Computed values

tetragonal B<sub>2</sub>CSe (I-42d, #122) by DFT (LDA) => lowest optical phonon at the zone centre (negative if imaginary) 244.0 cm⁻¹
cubic SrGeBr<sub>6</sub> (Fm-3m, #225) by BEEF-vdW => lowest optical phonon at the zone centre (negative if imaginary) -43.60 cm⁻¹
tetragonal ordered Mg<sub>0.5</sub>Zn<sub>0.5</sub>S<sub>0.5</sub>Se<sub>0.5</sub> (P4/mmm, #123) by DFT-PBEsol => lowest optical phonon at the zone centre (negative if imaginary) -90.34 cm⁻¹
Cu2CdGeSTe3 (Cm) by DFT-r2SCAN => lowest optical phonon at the zone centre (negative if imaginary) 47.44 cm⁻¹
hexagonal ordered Ru<sub>2</sub>CS<sub>0.5</sub>Se<sub>0.5</sub> (P-6m2, #187) by MACE-MPA-0 (machine-learned potential) => lowest optical phonon at the zone centre (negative if imaginary) -35.38 cm⁻¹
trigonal BaSbAsO<sub>6</sub> (P312, #149), at 16 GPa by DFT-HSE06 => lowest optical phonon at the zone centre (negative if imaginary) 119.0 cm⁻¹
tetragonal ordered In<sub>0.4</sub>Ga<sub>0.6</sub>As<sub>0.8</sub>Sb<sub>0.2</sub> (I-4m2, #119) by PET-MAD-S 1.6 (machine-learned potential) => lowest optical phonon at the zone centre (negative if imaginary) 35.72 cm⁻¹, mean lattice thermal conductivity at 300 K 10.15 W/(m K), lattice thermal conductivity across the c axis at 300 K 12.41 W/(m K), mean lattice thermal conductivity at 300 K with a single isotope of each element 10.26 W/(m K)
monoclinic Sc<sub>5</sub>Rh intermetallic (C2/m, #12) by PET-MAD-S 1.6 (machine-learned potential) => lowest optical phonon at the zone centre (negative if imaginary) 98.89 cm⁻¹
orthorhombic perovskite GaLaO<sub>3</sub>, +1.5% shear strain between [001] and [010] by PET-MAD-S 1.6 (machine-learned potential) => lowest optical phonon at the zone centre (negative if imaginary) 53.81 cm⁻¹
Ag2AlBS4 (I-4), +1.5% biaxial strain in the (001) plane, other dimensions held by DFT-PBEsol => lowest optical phonon at the zone centre (negative if imaginary) 38.33 cm⁻¹, mean electronic relative permittivity 6.979, long-wavelength refractive index (mean over directions) 2.642, birefringence (extraordinary less ordinary index) -0.106
tetragonal TiAu<sub>4</sub> intermetallic (I4/m, #87), +0.8% biaxial strain in the (110) plane by DFT-PBEsol => lowest optical phonon at the zone centre (negative if imaginary) 71.45 cm⁻¹
CsRbOsO2F4 (Cm), +3% biaxial strain in the (001) plane by DFT-PBEsol => lowest optical phonon at the zone centre (negative if imaginary) 41.93 cm⁻¹
orthorhombic AsH (Ama2, #40) by vdW-DF2 => lowest optical phonon at the zone centre (negative if imaginary) 44.53 cm⁻¹
tetragonal ZrIn<sub>2</sub>Ga intermetallic (I4/mmm, #139) by DFT-HSE06 => lowest optical phonon at the zone centre (negative if imaginary) 88.46 cm⁻¹
WC-type NbN, +4.5% shear strain between [11-20] and [1-100] by SevenNet-l3i5 (machine-learned potential) => lowest optical phonon at the zone centre (negative if imaginary) 432.5 cm⁻¹
cubic palladium copper arsenide PdCu<sub>4</sub>As (F-43m, #216) by DFT-r2SCAN => lowest optical phonon at the zone centre (negative if imaginary) -59.67 cm⁻¹
cubic strontium lanthanum iron oxide Sr<sub>2</sub>LaFeO<sub>6</sub> (Fm-3m, #225) by HSEsol (remark: not the ground state) => lowest optical phonon at the zone centre (negative if imaginary) -162.8 cm⁻¹
trigonal SnTiS<sub>2</sub>Se<sub>2</sub> (P-3m1, #164), on the lattice of TiPtS2Se2 by rVV10 => lowest optical phonon at the zone centre (negative if imaginary) 41.09 cm⁻¹
tetragonal AgK<sub>5</sub>O<sub>2</sub>Po (P4/mmm, #123) by DFT-r2SCAN => lowest optical phonon at the zone centre (negative if imaginary) 59.09 cm⁻¹, mean electronic relative permittivity 3.376, long-wavelength refractive index (mean over directions) 1.837
cubic Ta<sub>3</sub>Hg intermetallic (Pm-3n, #223) by HISS => lowest optical phonon at the zone centre (negative if imaginary) 56.28 cm⁻¹
trigonal Al<sub>2</sub>GaPSb<sub>2</sub> (P3m1, #156) by PET-OMAD-S (machine-learned potential) => lowest optical phonon at the zone centre (negative if imaginary) 43.22 cm⁻¹
LiYS2 (P-3m1) by DFT-PBEsol => lowest optical phonon at the zone centre (negative if imaginary) 105.6 cm⁻¹, mean electronic relative permittivity 6.250, long-wavelength refractive index (mean over directions) 2.500, birefringence (extraordinary less ordinary index) -0.260
monoclinic ZrTe<sub>2</sub>S (P2<sub>1</sub>/m, #11) by r2SCAN+D3(BJ) => lowest optical phonon at the zone centre (negative if imaginary) 50.07 cm⁻¹
rhombohedral sodium zinc arsenide Na<sub>4</sub>ZnAs<sub>2</sub> (R-3m, #166), -0.8% biaxial strain in the (0001) plane by DFT-PBEsol => lowest optical phonon at the zone centre (negative if imaginary) 36.23 cm⁻¹